Computed values

HfPdTe₄ (P-3m1), substitutional phosphorus impurity at the tellurium site (P(Te)) (next to 3 Pd), 1 in 16 by DFT (LDA) -> density of states within about 0.4 eV of the Fermi level 0.369 states/eV per atom